Relaxed structures from a DFT study of Sc(cyclo[CCHCHCHCH]) adsorbed on Al/Sc-terminated Al3Sc(111) precovered with 6.9 Sc per nm²

They can include metastable forms and reference structures, such as a clean host or a free molecule. Learned potentials proposed many of the starting structures, and made any amorphous part.

A slab (Al48C5H4Sc25, net moment 0.7 μB), relaxed in rev-vdW-DF2 with the first 32 atoms held:
82
Lattice="11.5808 0 0 -5.7904 10.0292 0 0 0 25" pbc="T T F"
Sc 0 0 6
Al 2.895 0 6
Sc 5.79 0 6
Al 8.686 0 6
Al -1.448 2.507 6
Al 1.448 2.507 6
Al 4.343 2.507 6
Al 7.238 2.507 6
Sc -2.895 5.015 6
Al 0 5.015 6
Sc 2.895 5.015 6
Al 5.79 5.015 6
Al -4.343 7.522 6
Al -1.448 7.522 6
Al 1.448 7.522 6
Al 4.343 7.522 6
Al 1.448 0.836 8.364
Al 4.343 0.836 8.364
Al 7.238 0.836 8.364
Al 10.133 0.836 8.364
Sc 0 3.343 8.364
Al 2.895 3.343 8.364
Sc 5.79 3.343 8.364
Al 8.686 3.343 8.364
Al -1.448 5.85 8.364
Al 1.448 5.85 8.364
Al 4.343 5.85 8.364
Al 7.238 5.85 8.364
Sc -2.895 8.358 8.364
Al 0 8.358 8.364
Sc 2.895 8.358 8.364
Al 5.79 8.358 8.364
Sc 2.889 1.659 10.713
Al 5.771 1.687 10.71
Sc 8.662 1.685 10.679
Sc 5.786 6.696 10.732
Al -1.463 9.173 10.731
Al 1.461 9.179 10.719
Al -0.009 1.674 10.773
Al -1.455 4.202 10.793
Al 1.444 4.184 10.809
Al 4.31 4.198 10.768
Al 7.249 4.217 10.764
Al -2.898 6.665 10.794
Sc 0.015 6.688 10.751
Al 2.904 6.676 10.802
Al -4.367 9.201 10.784
Al 4.363 9.208 10.764
Sc 5.793 0.001 13.017
Al 7.145 2.555 12.993
Al 10.099 2.557 13.018
Al 5.765 4.943 13.05
Al 2.871 10.025 12.967
Al 1.423 2.52 13.057
Al 4.341 2.501 13.055
Al -1.447 7.527 13.072
Al -4.299 7.584 13.106
Al 1.55 7.597 13.121
Al 4.309 7.597 13.1
Al -2.888 9.95 13.079
Al -0.008 4.936 13.192
Sc 11.542 0.062 13.442
Sc 2.91 5.017 13.431
Sc 8.635 5.04 13.461
Sc 8.54 1.683 15.262
Sc 5.78 6.588 15.262
Sc 2.874 1.604 15.354
Sc -0.06 2.881 15.377
Sc 5.726 3.273 15.368
Sc 0.106 6.786 15.366
Sc -2.744 8.281 15.411
Sc 3.127 8.755 15.447
H -5.032 9.654 15.697
Sc -0.04 10.016 15.926
C 0.24 0.483 16.171
C 10.393 0.666 16.165
C 0.888 1.399 17.086
C 10.192 1.76 17.111
H 1.891 1.261 17.53
H 9.214 2.127 17.475
C -0.157 2.168 17.687
H -0.031 2.918 18.467

A slab (Al48C5H4Sc25), relaxed in rev-vdW-DF2 with the first 32 atoms held:
82
Lattice="11.5808 0 0 -5.7904 10.0292 0 0 0 25" pbc="T T F"
Sc 0 0 6
Al 2.895 0 6
Sc 5.79 0 6
Al 8.686 0 6
Al -1.448 2.507 6
Al 1.448 2.507 6
Al 4.343 2.507 6
Al 7.238 2.507 6
Sc -2.895 5.015 6
Al 0 5.015 6
Sc 2.895 5.015 6
Al 5.79 5.015 6
Al -4.343 7.522 6
Al -1.448 7.522 6
Al 1.448 7.522 6
Al 4.343 7.522 6
Al 1.448 0.836 8.364
Al 4.343 0.836 8.364
Al 7.238 0.836 8.364
Al 10.133 0.836 8.364
Sc 0 3.343 8.364
Al 2.895 3.343 8.364
Sc 5.79 3.343 8.364
Al 8.686 3.343 8.364
Al -1.448 5.85 8.364
Al 1.448 5.85 8.364
Al 4.343 5.85 8.364
Al 7.238 5.85 8.364
Sc -2.895 8.358 8.364
Al 0 8.358 8.364
Sc 2.895 8.358 8.364
Al 5.79 8.358 8.364
Sc 2.895 1.674 10.728
Al 5.783 1.699 10.737
Sc 8.672 1.667 10.714
Sc -0.005 6.701 10.706
Sc 5.786 6.688 10.727
Al -1.478 9.188 10.716
Al 1.459 9.188 10.712
Al -0.002 1.676 10.781
Al -1.465 4.191 10.78
Al 1.448 4.185 10.796
Al 4.319 4.191 10.785
Al 7.252 4.192 10.788
Al -2.91 6.66 10.776
Al 2.9 6.661 10.769
Al -4.366 9.207 10.774
Al 4.355 9.201 10.771
Al -1.503 7.549 13.026
Al 1.486 7.556 13.022
Sc -0.013 10.003 13.001
Al -1.439 2.53 13.051
Al 1.411 2.545 13.093
Al 4.37 2.508 13.128
Al 7.195 2.497 13.093
Al 5.787 4.934 13.068
Al -0.006 5.019 13.067
Al -4.29 7.566 13.072
Al 4.282 7.564 13.061
Al -2.905 10.005 13.102
Al 2.873 9.988 13.068
Sc 11.558 0 13.341
Sc 2.906 5.042 13.438
Sc 8.663 5.019 13.485
Sc 5.774 6.678 15.244
Sc -0.14 3.394 15.347
Sc 0.007 6.827 15.313
Sc 8.739 1.641 15.37
Sc 5.857 3.334 15.422
Sc -2.794 8.319 15.386
Sc 2.797 8.351 15.377
Sc 2.832 1.659 15.47
Sc 5.851 0.059 15.892
H 11.249 0.398 16.418
C -0.162 1.41 16.805
C 1.119 2.067 16.863
C -1.18 2.255 17.351
C 0.846 3.308 17.555
H 9.378 1.969 17.651
C -0.534 3.438 17.829
H 1.595 4.066 17.794
H -1.033 4.262 18.337

A slab (Al48C5H4Sc25, net moment 0.9 μB), relaxed in rev-vdW-DF2 with the first 32 atoms held:
82
Lattice="11.5808 0 0 -5.7904 10.0292 0 0 0 25" pbc="T T F"
Sc 0 0 6
Al 2.895 0 6
Sc 5.79 0 6
Al 8.686 0 6
Al -1.448 2.507 6
Al 1.448 2.507 6
Al 4.343 2.507 6
Al 7.238 2.507 6
Sc -2.895 5.015 6
Al 0 5.015 6
Sc 2.895 5.015 6
Al 5.79 5.015 6
Al -4.343 7.522 6
Al -1.448 7.522 6
Al 1.448 7.522 6
Al 4.343 7.522 6
Al 1.448 0.836 8.364
Al 4.343 0.836 8.364
Al 7.238 0.836 8.364
Al 10.133 0.836 8.364
Sc 0 3.343 8.364
Al 2.895 3.343 8.364
Sc 5.79 3.343 8.364
Al 8.686 3.343 8.364
Al -1.448 5.85 8.364
Al 1.448 5.85 8.364
Al 4.343 5.85 8.364
Al 7.238 5.85 8.364
Sc -2.895 8.358 8.364
Al 0 8.358 8.364
Sc 2.895 8.358 8.364
Al 5.79 8.358 8.364
Sc 2.905 1.683 10.702
Al 5.788 1.689 10.748
Sc 8.668 1.676 10.706
Sc -0.008 6.703 10.739
Sc 5.785 6.675 10.709
Al -1.48 9.194 10.726
Al 1.47 9.196 10.727
Al -0.004 1.652 10.786
Al -1.458 4.178 10.799
Al 1.444 4.18 10.803
Al 4.316 4.2 10.792
Al 7.256 4.197 10.799
Al -2.92 6.67 10.79
Al 2.91 6.672 10.785
Al -4.388 9.214 10.77
Al 4.37 9.209 10.78
Al -1.546 7.57 13.042
Al 1.512 7.571 13.038
Al -2.972 10.016 13.05
Sc -0.007 10.004 13.043
Al -1.403 2.459 13.078
Al 1.398 2.497 13.07
Al 4.364 2.511 13.093
Al 7.2 2.508 13.089
Al -0.011 4.99 13.099
Al 5.788 4.961 13.085
Al -4.361 7.628 13.083
Al 4.356 7.634 13.09
Al 2.982 10.012 13.082
Sc 2.907 5.046 13.444
Sc 8.665 5.022 13.461
Sc 0.111 0.06 14.496
Sc 5.787 6.688 15.307
Sc -0.028 6.843 15.29
Sc 2.83 1.616 15.377
Sc 8.693 1.665 15.378
Sc -0.051 3.308 15.371
Sc 5.796 3.321 15.408
Sc -2.87 8.422 15.395
Sc 2.802 8.362 15.39
Sc 5.821 0.082 15.957
H 10.302 0.365 16.361
C 0.814 1.269 16.354
C -0.622 1.278 16.561
C 1.288 2.351 17.186
H 2.339 2.649 17.372
C -0.986 2.308 17.492
H 9.605 2.49 17.922
C 0.202 2.984 17.855
H 0.278 3.817 18.553

A slab (Al48C5H4Sc25, net moment 0.9 μB), relaxed in rev-vdW-DF2 with the first 32 atoms held:
82
Lattice="11.5808 0 0 -5.7904 10.0292 0 0 0 25" pbc="T T F"
Sc 0 0 6
Al 2.895 0 6
Sc 5.79 0 6
Al 8.686 0 6
Al -1.448 2.507 6
Al 1.448 2.507 6
Al 4.343 2.507 6
Al 7.238 2.507 6
Sc -2.895 5.015 6
Al 0 5.015 6
Sc 2.895 5.015 6
Al 5.79 5.015 6
Al -4.343 7.522 6
Al -1.448 7.522 6
Al 1.448 7.522 6
Al 4.343 7.522 6
Al 1.448 0.836 8.364
Al 4.343 0.836 8.364
Al 7.238 0.836 8.364
Al 10.133 0.836 8.364
Sc 0 3.343 8.364
Al 2.895 3.343 8.364
Sc 5.79 3.343 8.364
Al 8.686 3.343 8.364
Al -1.448 5.85 8.364
Al 1.448 5.85 8.364
Al 4.343 5.85 8.364
Al 7.238 5.85 8.364
Sc -2.895 8.358 8.364
Al 0 8.358 8.364
Sc 2.895 8.358 8.364
Al 5.79 8.358 8.364
Sc 2.894 1.661 10.708
Al 5.772 1.7 10.725
Sc 8.67 1.667 10.738
Sc -0.017 6.699 10.699
Sc 5.797 6.698 10.708
Al -1.465 9.189 10.748
Al 1.457 9.176 10.725
Al 0.003 1.676 10.805
Al -1.455 4.186 10.796
Al 1.462 4.193 10.786
Al 4.306 4.207 10.768
Al 7.24 4.21 10.786
Al -2.905 6.664 10.799
Al 2.895 6.651 10.783
Al -4.374 9.21 10.793
Al 4.363 9.189 10.789
Sc 5.805 0.029 13.042
Al 7.155 2.56 13.032
Al 2.89 9.935 13.045
Al -1.431 2.53 13.096
Al 1.465 2.583 13.073
Al 4.3 2.611 13.074
Al 0.031 4.989 13.074
Al 5.673 4.983 13.086
Al -1.466 7.545 13.094
Al 1.489 7.484 13.06
Al 4.256 7.47 13.086
Al -4.302 7.556 13.085
Al -2.88 10.002 13.087
Sc 8.645 5.019 13.447
Sc 5.788 10.024 13.461
Sc 2.778 5.109 14.514
Sc 8.55 1.597 15.286
Sc 5.782 6.691 15.309
Sc 2.903 1.68 15.369
Sc 0.05 3.317 15.368
Sc 5.815 3.274 15.381
Sc 0.075 6.658 15.386
Sc -2.888 8.388 15.408
Sc 2.828 8.373 15.401
Sc -0.089 10.018 15.954
H 3.202 3.729 16.382
C 1.373 5.083 16.363
C 2.087 3.841 16.583
C 0.189 4.947 17.18
H -0.604 5.702 17.353
C 1.372 3.008 17.507
H 1.708 2.061 17.941
C 0.184 3.692 17.854
H -0.582 3.337 18.541

A slab (Al48C5H4Sc25, net moment 0.3 μB), relaxed in rev-vdW-DF2 with the first 32 atoms held:
82
Lattice="11.5808 0 0 -5.7904 10.0292 0 0 0 25" pbc="T T F"
Sc 0 0 6
Al 2.895 0 6
Sc 5.79 0 6
Al 8.686 0 6
Al -1.448 2.507 6
Al 1.448 2.507 6
Al 4.343 2.507 6
Al 7.238 2.507 6
Sc -2.895 5.015 6
Al 0 5.015 6
Sc 2.895 5.015 6
Al 5.79 5.015 6
Al -4.343 7.522 6
Al -1.448 7.522 6
Al 1.448 7.522 6
Al 4.343 7.522 6
Al 1.448 0.836 8.364
Al 4.343 0.836 8.364
Al 7.238 0.836 8.364
Al 10.133 0.836 8.364
Sc 0 3.343 8.364
Al 2.895 3.343 8.364
Sc 5.79 3.343 8.364
Al 8.686 3.343 8.364
Al -1.448 5.85 8.364
Al 1.448 5.85 8.364
Al 4.343 5.85 8.364
Al 7.238 5.85 8.364
Sc -2.895 8.358 8.364
Al 0 8.358 8.364
Sc 2.895 8.358 8.364
Al 5.79 8.358 8.364
Sc 2.895 1.674 10.728
Al 5.782 1.699 10.737
Sc 8.672 1.667 10.714
Sc -0.006 6.701 10.706
Sc 5.786 6.687 10.727
Al -1.478 9.188 10.717
Al 1.459 9.188 10.712
Al -0.002 1.676 10.781
Al -1.465 4.19 10.78
Al 1.448 4.185 10.796
Al 4.319 4.191 10.785
Al 7.252 4.192 10.788
Al -2.91 6.659 10.776
Al 2.9 6.66 10.769
Al -4.366 9.207 10.774
Al 4.355 9.201 10.77
Al -1.503 7.548 13.026
Al 1.486 7.556 13.022
Sc -0.013 10.002 13.002
Al -1.439 2.53 13.051
Al 1.411 2.545 13.093
Al 4.369 2.508 13.128
Al 7.194 2.497 13.093
Al 5.787 4.934 13.067
Al -0.007 5.018 13.067
Al -4.29 7.566 13.072
Al 4.282 7.564 13.061
Al -2.906 10.004 13.102
Al 2.873 9.988 13.067
Sc 11.557 0 13.341
Sc 2.906 5.042 13.438
Sc 8.663 5.019 13.485
Sc 5.774 6.677 15.244
Sc -0.141 3.393 15.348
Sc 0.007 6.826 15.312
Sc 8.738 1.64 15.368
Sc 5.857 3.333 15.421
Sc -2.794 8.319 15.386
Sc 2.796 8.35 15.377
Sc 2.831 1.659 15.47
Sc 5.85 0.058 15.893
H 11.247 0.394 16.414
C -0.164 1.406 16.802
C 1.117 2.063 16.862
C -1.183 2.249 17.349
H 9.375 1.962 17.65
C 0.843 3.303 17.557
C -0.538 3.431 17.83
H 1.591 4.06 17.797
H -1.037 4.254 18.34
